| Formula | Symmetry | Method | Remark | Formation energy referenced to the R-3m phases of In3S4 and Ga3S4 [meV per atom] |
|---|---|---|---|---|
| monoclinic InGa2S4 | Pm, no. 6 | LDA | doubtful: it includes the strain energy of another functional's geometry | 23.48 |